Relaxed structures from a DFT study of Ga on As's site near the interface of HfO2 on GaAs(110)

They can include metastable forms and reference structures, such as a clean host or a free molecule. Learned potentials proposed many of the starting structures, and made any amorphous part.

A periodic cell (As47Ga49H4Hf39O78, charge +2), relaxed in HSE06:
217
Lattice="11.3358 0 0 0 12.0234 0 -0.0142 0.5917 27.5038" pbc="T T T"
Ga 8.199 2.286 0.109
As 1.245 0.127 0.3
As 6.893 4.39 0.283
Ga 2.83 2.062 0.427
As 1.315 4.05 0.427
Ga 8.678 10.402 0.474
Ga 8.489 6.188 0.625
As 7.324 8.342 0.634
Ga 2.653 10.175 0.576
As 1.29 8.101 0.728
Ga 2.614 6.04 0.795
Ga 5.831 0.201 2.191
As 9.799 2.187 2.179
Ga 0.001 0.245 2.392
As 4.286 2.129 2.411
Ga 11.285 4.098 2.437
Ga 5.642 4.184 2.405
As 4.3 10.26 2.367
As 4.318 6.225 2.471
As 9.942 6.157 2.549
Ga 5.688 8.261 2.485
As 9.944 10.27 2.547
Ga 11.234 8.221 2.699
As 7.06 0.177 4.346
Ga 8.492 2.158 4.279
As 1.41 0.22 4.42
Ga 2.896 2.169 4.429
As 1.449 4.164 4.371
As 7.071 4.152 4.407
Ga 2.838 6.198 4.427
Ga 2.853 10.257 4.385
Ga 8.451 6.167 4.477
As 1.457 8.223 4.548
As 7.096 8.212 4.477
Ga 8.481 10.234 4.492
As 9.906 2.178 6.31
Ga 11.325 4.173 6.33
Ga 5.686 0.193 6.377
Ga 11.322 0.182 6.434
Ga 5.676 4.167 6.427
As 4.297 6.192 6.387
As 9.911 6.184 6.434
Ga 5.657 8.227 6.444
As 4.247 10.227 6.41
As 4.259 2.175 6.465
Ga 11.331 8.193 6.515
As 9.912 10.191 6.49
As 1.42 4.194 8.296
Ga 2.88 6.16 8.341
As 7.129 0.196 8.385
Ga 2.778 2.165 8.413
Ga 8.564 2.221 8.361
Ga 8.453 6.205 8.396
Ga 2.807 10.184 8.393
As 7.078 4.176 8.457
As 1.436 8.152 8.495
As 7.024 8.198 8.484
Ga 8.506 10.181 8.503
As 1.395 12.182 8.467
As 10.108 2.32 10.324
As 4.239 2.149 10.429
Ga 5.613 4.179 10.443
Ga 0.17 4.41 10.376
As 9.869 6.233 10.369
As 4.176 10.19 10.423
Ga 5.686 12.141 10.351
Ga 0.044 0.226 10.526
As 4.119 6.103 10.451
Ga 0.018 8.178 10.51
Ga 5.543 8.17 10.466
As 9.993 10.205 10.503
Ga 2.041 5.436 11.702
Ga 8.539 2.274 12.15
As 7.303 12.171 12.219
Ga 8.367 6.197 12.271
As 6.987 8.199 12.444
Ga 2.765 10.037 12.437
As 7.051 4.157 12.458
As 1.451 7.911 12.531
Ga 8.582 10.093 12.481
Ga 3.278 1.71 12.59
As 1.421 12.145 12.654
Ga 2.732 5.12 13.987
Ga 5.832 11.894 14.047
As 10.054 2.285 14.097
As 9.532 6.43 14.375
Ga 11.226 8.232 14.39
As 4.142 10.14 14.393
Ga 5.71 8.247 14.546
As 4.485 1.975 14.65
Ga 5.967 3.994 14.679
As 9.839 10.207 14.672
Ga 11.211 12.224 14.661
Ga 10.823 4.497 14.862
As 4.658 6.032 15.142
H 9.002 2.249 15.188
O 1.246 5.093 15.252
O 6.541 11.449 15.713
H 6.648 8.491 15.784
O 7.293 3.854 16.21
O 0.387 7.999 16.32
O 0.133 0.797 16.518
Hf 4.286 11.837 16.623
O 10.032 4.179 16.665
Hf 8.431 5.54 16.712
Hf 1.599 6.308 16.873
O 8.672 7.897 17.227
Hf 10.238 9.097 17.345
O 3.087 1.165 17.477
O 6.596 6.178 17.451
O 2.638 10.718 17.484
O 5.841 0.858 17.58
Hf 10.54 2.442 17.588
O 2.891 4.858 17.629
O 3.148 7.437 17.604
Hf 7.027 11.034 17.578
O 5.132 10.272 17.655
Hf 6.782 2.574 17.796
O 5.073 3.689 17.834
O 9.024 10.76 17.78
O 8.691 1.727 17.897
Hf 4.647 5.861 17.95
Hf 1.3 12.202 18.108
O 1.154 2.532 18.222
O 0.424 5.692 18.203
Hf 3.201 3 18.433
Hf 3.577 9.222 18.504
O 8.793 5.812 18.655
O 0.066 10.453 18.669
Hf 7.359 7.48 18.824
O 10.536 7.999 19.107
O 10.918 1.018 19.161
O 5.18 7.606 19.157
O 7.138 9.422 19.168
O 7.265 11.839 19.502
Hf 9.332 11.896 19.535
O 7.11 3.182 19.718
O 10.44 3.576 19.656
Hf 10.566 5.991 19.709
O 2.08 9.081 19.905
O 1.969 0.739 19.997
O 4.969 5.179 19.998
O 4.359 2.15 20.062
O 2.274 3.797 20.088
O 4.188 10.334 20.198
Hf 0.091 9.229 20.411
Hf 0.722 2.476 20.453
Hf 6.226 10.487 20.69
O 7.284 7.026 20.799
Hf 8.769 3.455 20.918
O 8.959 1.337 20.977
Hf 5.51 3.465 21.046
O 9.982 10.649 21.01
O 0.651 6.423 21.115
O 9.359 5.365 21.223
Hf 5.257 6.796 21.207
Hf 3.477 0.64 21.287
O 3.304 7.089 21.442
Hf 2.264 5.196 21.612
O 5.417 12.122 21.599
O 10.031 8.122 21.709
O 5.294 8.847 21.85
Hf 3.095 9.182 21.767
O 0.183 1.33 22.088
O 0.883 3.741 22.135
O 7.201 4.381 22.099
O 4.09 4.303 22.298
O 1.104 8.978 22.252
O 7.478 10.792 22.323
O 2.892 1.916 22.623
Hf 8.151 6.322 22.601
O 3.058 11.087 22.567
O 5.922 2.328 22.759
O 9.306 3.049 22.842
Hf 9.195 9.625 22.795
Hf 9.69 0.962 22.873
O 5.891 6.54 23.144
Hf 0.192 7.295 23.106
O 1.79 5.955 23.414
O 7.749 8.302 23.378
Hf 6.246 12.29 23.416
O 9.963 6.111 23.62
Hf 0.953 2.457 23.767
O 10.04 11.199 23.781
Hf 5.791 8.664 23.899
O 3.513 8.854 23.934
O 7.914 1.148 24.018
Hf 4.218 3.062 24.025
Hf 7.6 3.205 24.026
O 10.252 8.645 24.217
O 5.52 10.619 24.293
O 4.592 0.963 24.498
O 7.803 5.348 24.476
O 10.717 1.49 24.614
Hf 3.405 11.396 24.572
O 1.719 12.47 24.673
O 4.009 5.06 24.826
O 2.412 3.253 24.871
O 0.173 4.276 24.889
O 5.93 3.562 25.034
Hf 5.819 5.704 25.211
O 0.865 7.316 25.191
Hf 2.027 5.285 25.315
O 0.955 9.911 25.349
Hf 9.805 5.125 25.379
Hf 11.309 11.704 25.414
O 5.67 7.643 25.543
Hf 2.539 8.565 25.682
O 8.81 3.4 25.777
Hf 10.724 8.609 26.124
O 3.417 10.332 26.316
O 3.1 6.801 26.424
O 9.728 6.813 26.571
O 10.004 10.474 26.6
H 3.891 2.626 26.783
H 6.411 8.887 26.943
As 7.017 0.725 27.492

A periodic cell (As47Ga49H4Hf39O78, charge +1, net moment 1 μB), relaxed in HSE06:
217
Lattice="11.3358 0 0 0 12.0234 0 -0.0142 0.5917 27.5038" pbc="T T T"
As 7.048 0.133 -0.001
Ga 8.202 2.297 0.098
As 1.259 0.131 0.303
As 6.896 4.402 0.276
Ga 2.85 2.067 0.439
As 1.347 4.058 0.449
Ga 8.693 10.401 0.486
Ga 8.512 6.18 0.636
As 7.344 8.334 0.649
Ga 2.669 10.181 0.575
As 1.3 8.108 0.727
Ga 2.636 6.053 0.81
Ga 5.858 0.2 2.207
As 9.82 2.193 2.18
Ga 0.022 0.245 2.402
As 4.312 2.129 2.424
Ga 5.667 4.188 2.416
As 4.323 10.255 2.372
Ga 11.323 4.094 2.471
As 4.33 6.223 2.517
Ga 5.712 8.252 2.509
As 9.967 6.147 2.564
As 9.964 10.264 2.56
Ga 11.258 8.214 2.712
Ga 8.528 2.164 4.292
As 1.444 0.217 4.426
As 7.092 0.176 4.36
As 1.479 4.154 4.432
As 7.091 4.152 4.424
Ga 2.878 10.243 4.396
Ga 2.934 2.164 4.457
Ga 2.87 6.186 4.506
Ga 8.488 6.156 4.506
As 7.119 8.198 4.504
Ga 8.508 10.226 4.517
As 1.483 8.211 4.563
As 9.945 2.179 6.322
Ga 5.701 0.164 6.382
Ga 0.052 4.168 6.432
As 4.268 10.2 6.421
Ga 0.035 0.187 6.452
As 4.29 2.164 6.495
Ga 5.701 4.165 6.457
As 4.295 6.172 6.513
As 9.957 6.172 6.465
Ga 0.036 8.182 6.542
Ga 5.686 8.198 6.484
As 9.969 10.193 6.496
Ga 8.523 2.159 8.318
Ga 2.848 10.197 8.426
As 7.136 12.159 8.375
Ga 2.849 2.166 8.486
As 1.444 4.175 8.464
As 7.116 4.166 8.466
Ga 2.885 6.156 8.53
Ga 8.529 6.179 8.451
As 1.479 8.158 8.524
As 7.117 8.195 8.482
Ga 8.586 10.169 8.519
As 1.437 12.192 8.488
As 10 2.156 10.268
As 9.949 6.153 10.441
As 4.212 10.203 10.447
Ga 5.706 12.153 10.36
As 4.276 2.143 10.499
Ga 0.045 4.155 10.505
Ga 5.659 4.169 10.461
Ga 5.662 8.232 10.457
As 10.079 10.124 10.521
As 4.278 6.186 10.582
Ga 0.121 8.088 10.56
Ga 0.08 12.194 10.551
Ga 8.52 2.229 12.151
As 7.326 12.132 12.206
Ga 1.769 4.122 12.256
Ga 8.367 6.198 12.283
As 7.08 4.141 12.464
As 7.048 8.235 12.452
Ga 8.646 10.092 12.484
Ga 2.81 10.164 12.486
As 1.539 8.033 12.621
Ga 3.126 2.024 12.696
As 1.456 12.219 12.665
Ga 3.147 6.093 12.854
As 10.031 2.291 14.092
Ga 5.905 11.93 14.073
As 9.495 6.472 14.388
Ga 11.238 8.249 14.425
As 4.219 10.174 14.408
As 4.568 1.92 14.643
Ga 5.881 4.025 14.633
Ga 5.776 8.254 14.568
Ga 11.215 12.238 14.628
As 9.85 10.225 14.68
Ga 10.761 4.515 14.88
As 4.557 6.112 14.888
H 8.949 2.211 15.152
O 1.097 5.099 15.254
O 6.713 11.468 15.691
H 6.703 8.572 15.796
O 7.228 3.882 16.185
O 0.381 8.023 16.326
O 0.107 0.801 16.512
Hf 4.251 11.874 16.609
O 9.924 4.157 16.685
Hf 8.378 5.539 16.673
Hf 1.574 6.26 16.75
O 8.644 7.934 17.231
Hf 10.224 9.108 17.336
O 6.527 6.223 17.381
O 3.043 1.184 17.467
O 3.161 7.447 17.533
O 2.612 10.737 17.465
O 5.816 0.853 17.562
Hf 10.502 2.434 17.562
O 2.872 4.867 17.597
O 5.113 10.283 17.609
Hf 7.016 11.035 17.552
Hf 6.749 2.582 17.751
O 5.045 3.703 17.822
O 9.016 10.766 17.803
O 8.653 1.722 17.893
Hf 4.603 5.889 17.921
O 0.394 5.703 18.139
Hf 1.267 12.208 18.096
O 1.115 2.545 18.217
Hf 3.163 3.022 18.401
Hf 3.554 9.221 18.452
O 8.736 5.829 18.629
O 0.064 10.455 18.665
Hf 7.32 7.49 18.789
O 5.141 7.618 19.149
O 10.515 8.004 19.099
O 10.884 1.027 19.155
O 7.109 9.423 19.169
O 7.238 11.848 19.5
Hf 9.294 11.911 19.534
O 10.411 3.588 19.644
Hf 10.548 5.984 19.64
O 7.084 3.2 19.685
O 2.068 9.074 19.88
O 1.936 0.747 19.99
O 4.325 2.163 20.042
O 4.926 5.202 19.954
O 2.243 3.811 20.068
O 4.167 10.346 20.169
Hf 0.692 2.488 20.431
Hf 0.075 9.232 20.389
Hf 6.199 10.498 20.667
O 7.249 7.037 20.777
Hf 8.74 3.477 20.894
O 8.928 1.359 20.98
Hf 5.484 3.481 21
O 9.964 10.659 21.003
O 0.617 6.428 21.084
O 9.337 5.385 21.191
Hf 5.228 6.802 21.189
Hf 3.452 0.654 21.268
O 3.278 7.101 21.438
Hf 2.228 5.213 21.585
O 5.389 12.137 21.581
O 10.008 8.138 21.71
Hf 3.079 9.195 21.731
O 5.268 8.856 21.833
O 0.161 1.345 22.08
O 0.863 3.751 22.125
O 7.173 4.406 22.07
O 1.09 8.988 22.232
O 4.075 4.328 22.264
O 7.455 10.808 22.311
O 3.038 11.098 22.548
O 2.872 1.934 22.608
Hf 8.139 6.343 22.564
O 5.903 2.352 22.727
O 9.284 3.078 22.828
Hf 9.179 9.647 22.784
Hf 9.671 0.989 22.868
O 5.869 6.561 23.132
Hf 0.173 7.309 23.084
O 1.76 5.96 23.398
O 7.732 8.32 23.36
Hf 6.228 12.309 23.388
O 9.948 6.124 23.6
Hf 0.945 2.469 23.752
O 10.022 11.221 23.778
Hf 5.776 8.683 23.877
O 3.499 8.877 23.925
O 7.89 1.174 24.005
Hf 4.201 3.087 23.99
Hf 7.574 3.23 23.997
O 10.239 8.661 24.212
O 5.505 10.64 24.275
O 7.782 5.368 24.448
O 4.574 0.981 24.471
O 10.708 1.51 24.61
Hf 3.397 11.404 24.551
O 1.707 12.481 24.658
O 3.99 5.088 24.795
O 2.402 3.27 24.858
O 0.16 4.297 24.899
O 5.906 3.585 25.012
Hf 5.802 5.729 25.184
O 0.865 7.333 25.178
Hf 2.012 5.304 25.306
O 0.95 9.925 25.345
Hf 9.781 5.141 25.356
Hf 11.301 11.719 25.404
O 5.66 7.668 25.529
Hf 2.539 8.578 25.674
O 8.785 3.417 25.757
Hf 10.725 8.619 26.112
O 3.414 10.347 26.304
O 3.096 6.812 26.425
O 9.732 6.816 26.564
O 10.007 10.483 26.6
H 3.898 2.63 26.785
H 6.433 8.863 26.955

A periodic cell (As47Ga49H4Hf39O78, charge +1, net moment 1 μB), relaxed in HSE06:
217
Lattice="11.3358 0 0 0 12.0234 0 -0.0142 0.5917 27.5038" pbc="T T T"
As 7.035 0.15 0
Ga 8.203 2.302 0.113
As 1.249 0.14 0.301
As 6.891 4.404 0.28
Ga 2.835 2.079 0.445
As 1.321 4.067 0.435
Ga 8.683 10.413 0.477
Ga 8.492 6.197 0.623
As 7.326 8.354 0.634
Ga 2.658 10.186 0.57
As 1.292 8.111 0.72
Ga 2.624 6.054 0.795
Ga 5.837 0.229 2.208
As 9.804 2.214 2.19
Ga 0.009 0.271 2.401
As 4.286 2.155 2.436
Ga 5.648 4.209 2.416
As 4.301 10.286 2.37
Ga 11.295 4.125 2.455
As 4.322 6.252 2.48
Ga 5.695 8.289 2.495
As 9.942 6.181 2.553
As 9.949 10.295 2.552
Ga 11.241 8.245 2.7
Ga 8.502 2.196 4.3
As 7.064 0.217 4.363
As 1.411 0.259 4.437
As 1.452 4.202 4.399
As 7.073 4.187 4.422
Ga 2.844 6.236 4.446
Ga 2.857 10.295 4.399
Ga 2.901 2.207 4.468
Ga 8.458 6.201 4.494
As 7.102 8.25 4.487
Ga 8.49 10.274 4.508
As 1.458 8.26 4.553
As 9.912 2.229 6.336
Ga 5.691 0.25 6.403
Ga 0.003 4.219 6.379
As 4.304 6.238 6.404
As 4.249 10.28 6.424
Ga -0.001 0.235 6.469
As 4.252 2.223 6.514
Ga 5.681 4.206 6.454
As 9.912 6.228 6.455
Ga 11.329 8.242 6.528
Ga 5.661 8.279 6.46
As 9.915 10.249 6.508
As 7.111 0.275 8.419
Ga 8.572 2.283 8.396
As 1.437 4.241 8.35
Ga 2.888 6.212 8.368
Ga 8.446 6.261 8.421
Ga 2.805 10.245 8.416
As 1.401 0.224 8.506
Ga 2.817 2.221 8.522
As 7.07 4.23 8.489
As 1.441 8.204 8.494
As 7.034 8.268 8.491
Ga 8.495 10.267 8.521
As 10.129 2.4 10.357
Ga 0.206 4.514 10.447
As 9.864 6.299 10.39
As 4.183 10.254 10.432
Ga 5.638 12.237 10.39
Ga 5.576 4.188 10.472
As 4.144 6.175 10.467
Ga 5.551 8.23 10.472
Ga 0.007 8.264 10.5
As 9.999 10.28 10.503
Ga 0.064 0.306 10.591
As 4.171 2.201 10.6
Ga 2.047 5.76 11.773
Ga 8.519 2.267 12.149
As 7.315 12.153 12.191
Ga 8.346 6.197 12.284
As 7.038 4.151 12.478
As 1.449 8.108 12.505
As 6.973 8.198 12.46
Ga 8.59 10.086 12.483
Ga 2.791 10.222 12.459
As 1.471 0.288 12.704
Ga 3.067 2.218 12.866
Ga 2.664 4.596 13.896
As 9.992 2.227 14.122
Ga 5.982 11.805 14.108
As 9.549 6.405 14.374
Ga 11.227 8.236 14.373
As 4.189 10.129 14.401
Ga 5.604 8.109 14.517
Ga 11.222 12.189 14.631
As 4.676 1.792 14.68
Ga 5.949 3.908 14.71
As 9.832 10.191 14.687
Ga 10.784 4.428 14.845
As 4.511 5.869 15.035
H 8.936 2.187 15.208
O 1.219 4.941 15.209
O 6.865 11.284 15.661
H 6.523 8.277 15.779
O 7.305 3.809 16.237
O 0.408 7.957 16.29
O 0.131 0.756 16.519
Hf 4.248 11.824 16.616
O 10.011 4.13 16.672
Hf 8.428 5.495 16.693
Hf 1.619 6.245 16.762
O 8.657 7.903 17.223
Hf 10.25 9.067 17.325
O 6.587 6.142 17.422
O 5.873 0.764 17.513
O 3.064 1.135 17.491
O 3.155 7.395 17.54
O 2.628 10.685 17.477
Hf 7.042 10.962 17.548
Hf 10.535 2.384 17.557
O 2.88 4.816 17.621
O 5.128 10.22 17.577
Hf 6.771 2.515 17.775
O 5.068 3.637 17.836
O 9.046 10.71 17.833
O 8.687 1.678 17.92
Hf 4.638 5.822 17.899
O 0.433 5.691 18.125
Hf 1.284 12.155 18.111
O 1.135 2.513 18.221
Hf 3.183 2.973 18.425
Hf 3.585 9.175 18.46
O 8.793 5.796 18.633
O 0.109 10.402 18.646
Hf 7.349 7.449 18.794
O 5.161 7.568 19.129
O 10.544 7.961 19.09
O 10.909 0.987 19.163
O 7.108 9.383 19.171
O 7.249 11.816 19.505
Hf 9.297 11.895 19.539
O 7.109 3.154 19.7
O 10.44 3.566 19.653
Hf 10.589 5.942 19.652
O 2.095 9.033 19.884
O 1.957 0.716 19.997
O 4.957 5.153 19.974
O 4.355 2.121 20.053
O 2.266 3.769 20.085
O 4.193 10.312 20.16
Hf 0.709 2.454 20.442
Hf 0.097 9.197 20.381
Hf 6.219 10.471 20.675
O 7.272 7.003 20.776
Hf 8.764 3.454 20.905
O 8.946 1.337 20.989
Hf 5.509 3.446 21.017
O 9.986 10.627 20.989
O 0.648 6.397 21.086
O 9.36 5.364 21.194
Hf 5.251 6.768 21.182
Hf 3.468 0.626 21.281
O 3.302 7.066 21.44
Hf 2.258 5.178 21.599
O 5.403 12.103 21.598
O 10.03 8.11 21.704
Hf 3.099 9.162 21.735
O 5.287 8.826 21.831
O 0.178 1.318 22.089
O 0.88 3.725 22.132
O 7.196 4.376 22.077
O 1.109 8.958 22.229
O 4.092 4.288 22.281
O 7.48 10.789 22.316
O 3.051 11.066 22.548
O 2.889 1.903 22.62
Hf 8.157 6.319 22.57
O 5.925 2.32 22.745
O 9.304 3.055 22.837
Hf 9.201 9.623 22.775
Hf 9.686 0.965 22.876
O 5.889 6.532 23.128
Hf 0.19 7.285 23.086
O 1.78 5.939 23.402
O 7.75 8.297 23.351
Hf 6.248 12.282 23.402
O 9.965 6.101 23.604
Hf 0.957 2.449 23.762
O 10.042 11.197 23.774
Hf 5.793 8.654 23.875
O 3.514 8.848 23.926
O 7.911 1.148 24.019
Hf 4.219 3.058 24.008
Hf 7.596 3.205 24.012
O 10.253 8.64 24.204
O 5.52 10.611 24.278
O 4.591 0.954 24.485
O 7.802 5.345 24.454
O 10.718 1.49 24.616
Hf 3.407 11.383 24.552
O 1.72 12.461 24.663
O 4.007 5.061 24.807
O 2.416 3.248 24.865
O 0.174 4.274 24.894
O 5.926 3.561 25.022
Hf 5.819 5.705 25.19
O 0.869 7.313 25.178
Hf 2.026 5.284 25.308
O 0.953 9.909 25.339
Hf 9.801 5.125 25.366
Hf 11.31 11.703 25.409
O 5.682 7.642 25.527
Hf 2.54 8.564 25.671
O 8.803 3.405 25.771
Hf 10.726 8.608 26.11
O 3.415 10.334 26.304
O 3.103 6.801 26.417
O 9.727 6.813 26.56
O 10.006 10.474 26.595
H 3.897 2.647 26.801
H 6.413 8.906 26.941

A periodic cell (As47Ga49H4Hf39O78), relaxed in HSE06:
217
Lattice="11.3358 0 0 0 12.0234 0 -0.0142 0.5917 27.5038" pbc="T T T"
As 7.052 0.136 0.004
Ga 8.207 2.301 0.1
As 1.26 0.131 0.305
As 6.897 4.406 0.275
Ga 2.853 2.07 0.446
As 1.347 4.06 0.453
Ga 8.697 10.403 0.49
Ga 8.518 6.181 0.641
Ga 2.673 10.182 0.578
As 1.3 8.109 0.726
As 7.346 8.334 0.653
Ga 2.639 6.055 0.812
Ga 5.863 0.202 2.217
As 9.822 2.195 2.187
Ga 0.026 0.246 2.41
As 4.314 2.13 2.432
Ga 5.673 4.188 2.423
As 4.325 10.255 2.376
Ga 11.331 4.093 2.486
As 4.331 6.222 2.52
Ga 5.715 8.251 2.518
As 9.97 6.146 2.57
As 9.966 10.265 2.563
Ga 11.261 8.214 2.718
Ga 8.535 2.165 4.308
As 1.447 0.218 4.433
As 7.095 0.177 4.368
As 7.092 4.151 4.435
Ga 2.881 10.243 4.409
Ga 2.939 2.165 4.472
As 1.48 4.153 4.451
Ga 2.875 6.184 4.518
Ga 8.494 6.154 4.522
As 7.122 8.197 4.512
Ga 8.513 10.226 4.527
As 1.485 8.208 4.568
As 9.951 2.181 6.338
Ga 5.702 0.166 6.396
As 4.267 10.2 6.432
Ga 0.041 0.189 6.468
As 4.286 2.164 6.513
Ga 0.067 4.166 6.473
Ga 5.702 4.162 6.476
As 4.293 6.17 6.523
As 9.96 6.165 6.481
Ga 5.687 8.196 6.498
As 9.977 10.191 6.498
Ga 0.041 8.177 6.556
Ga 8.528 2.159 8.342
Ga 2.845 10.194 8.447
As 7.144 12.156 8.377
Ga 2.863 2.166 8.529
As 1.446 4.172 8.513
As 7.109 4.162 8.487
Ga 8.527 6.173 8.471
As 1.48 8.15 8.534
As 7.124 8.194 8.485
Ga 8.588 10.168 8.519
As 1.437 12.194 8.502
Ga 2.897 6.151 8.561
As 10.01 2.171 10.287
Ga 5.697 12.165 10.354
As 4.26 2.115 10.548
Ga 5.623 4.153 10.479
As 9.947 6.145 10.456
Ga 5.66 8.221 10.455
As 10.072 10.119 10.518
As 4.223 10.2 10.454
Ga 0.076 4.165 10.6
As 4.283 6.2 10.604
Ga 0.113 8.086 10.574
Ga 0.069 12.191 10.57
Ga 8.508 2.221 12.158
As 7.321 12.122 12.202
Ga 8.351 6.194 12.289
Ga 1.773 4.104 12.376
As 7.064 4.134 12.475
As 7.033 8.23 12.466
Ga 8.633 10.084 12.48
Ga 2.804 10.156 12.491
As 1.542 8.07 12.619
Ga 2.987 2.064 12.734
As 1.461 12.162 12.658
Ga 3.028 6.078 12.832
As 10.032 2.268 14.098
Ga 5.915 11.934 14.081
As 9.494 6.464 14.393
Ga 11.235 8.26 14.412
As 4.223 10.177 14.414
As 4.553 1.884 14.633
Ga 5.821 4.016 14.625
Ga 5.759 8.242 14.591
Ga 11.225 12.205 14.6
As 9.828 10.217 14.691
Ga 10.752 4.498 14.868
As 4.517 6.117 14.886
H 8.959 2.169 15.168
O 1.084 5.069 15.268
O 6.779 11.455 15.674
H 6.69 8.578 15.818
O 7.225 3.869 16.194
O 0.383 8.018 16.321
O 0.109 0.782 16.508
Hf 4.24 11.887 16.596
O 9.921 4.142 16.691
Hf 8.376 5.514 16.664
Hf 1.572 6.26 16.731
O 8.645 7.953 17.236
Hf 10.229 9.114 17.323
O 6.536 6.216 17.383
O 5.822 0.84 17.544
O 3.038 1.184 17.48
Hf 10.501 2.409 17.535
O 3.156 7.452 17.53
O 2.604 10.737 17.459
Hf 7.016 11.026 17.531
O 2.87 4.87 17.596
O 5.11 10.285 17.594
Hf 6.743 2.576 17.742
O 5.042 3.698 17.826
O 9.019 10.765 17.816
O 8.652 1.709 17.907
Hf 4.6 5.897 17.889
O 0.403 5.708 18.137
Hf 1.264 12.202 18.095
O 1.105 2.549 18.213
Hf 3.157 3.027 18.395
Hf 3.553 9.227 18.437
O 8.743 5.832 18.621
O 0.074 10.451 18.659
Hf 7.329 7.49 18.775
O 5.14 7.617 19.137
O 10.52 8.004 19.096
O 10.88 1.027 19.154
O 7.102 9.421 19.173
O 7.227 11.852 19.496
Hf 9.277 11.923 19.527
Hf 10.55 5.982 19.629
O 7.083 3.202 19.681
O 10.41 3.595 19.653
O 2.07 9.074 19.877
O 1.929 0.747 19.993
O 4.32 2.164 20.044
O 4.919 5.202 19.955
O 2.239 3.812 20.065
O 4.164 10.355 20.16
Hf 0.685 2.491 20.422
Hf 0.073 9.237 20.378
Hf 6.196 10.503 20.656
O 7.25 7.039 20.77
Hf 8.738 3.482 20.888
O 8.918 1.366 20.985
Hf 5.481 3.486 20.991
O 9.96 10.664 20.995
O 0.615 6.425 21.086
O 9.332 5.392 21.187
Hf 5.229 6.81 21.169
Hf 3.448 0.655 21.262
O 3.278 7.102 21.438
Hf 2.23 5.214 21.581
O 5.385 12.141 21.582
O 10.006 8.142 21.708
Hf 3.077 9.197 21.721
O 5.263 8.862 21.826
O 0.157 1.348 22.077
O 0.867 3.75 22.125
O 7.17 4.409 22.069
O 1.088 8.989 22.227
O 4.068 4.319 22.265
O 7.455 10.814 22.306
O 3.036 11.097 22.544
O 2.87 1.928 22.612
Hf 8.136 6.348 22.555
O 5.904 2.354 22.726
O 9.284 3.084 22.828
Hf 9.178 9.653 22.775
Hf 9.67 0.994 22.866
O 5.865 6.565 23.122
Hf 0.173 7.311 23.076
O 1.76 5.961 23.396
O 7.73 8.326 23.353
Hf 6.229 12.311 23.383
O 9.946 6.129 23.598
Hf 0.948 2.468 23.747
O 10.023 11.225 23.775
Hf 5.773 8.683 23.867
O 3.498 8.882 23.925
O 7.889 1.178 24.004
Hf 4.2 3.086 23.987
Hf 7.571 3.233 23.99
O 10.237 8.666 24.208
O 5.506 10.641 24.27
O 7.78 5.372 24.443
O 4.575 0.98 24.471
Hf 3.399 11.401 24.546
O 10.711 1.513 24.609
O 1.709 12.478 24.657
O 3.989 5.089 24.792
O 2.401 3.271 24.858
O 0.159 4.301 24.899
O 5.905 3.589 25.01
Hf 5.801 5.732 25.176
O 0.864 7.336 25.174
Hf 2.011 5.305 25.304
O 0.949 9.926 25.343
Hf 9.778 5.144 25.351
Hf 11.302 11.721 25.402
O 5.66 7.67 25.522
Hf 2.538 8.58 25.673
O 8.783 3.422 25.754
Hf 10.725 8.621 26.107
O 3.415 10.349 26.302
O 3.095 6.814 26.423
O 9.733 6.818 26.561
O 10.007 10.485 26.596
H 3.896 2.633 26.787
H 6.436 8.863 26.957
